With DFT (r2SCAN), we obtain for Mo3Ir [Pm-3n] a lattice constant a of 4.974 Å, a density of 12.96 g/cm³, a mean distance to the nearest neighbour of 2.560 Å and a mean distance from Ir to its 12 nearest neighbours of 2.781 Å. In experiments on it, a = 4.968 Å (A15).
With r2SCAN+rVV10, we obtain for TlCdFBr2 [P21/m] (-0.5% biaxial strain in the (001) plane) a lattice constant a of 7.903 Å, a lattice constant b of 4.021 Å, a lattice constant c of 8.849 Å, a density of 6.176 g/cm³, a mean distance to the nearest neighbour of 2.503 Å and a shortest distance from Br to its first shell of neighbours of 2.715 Å.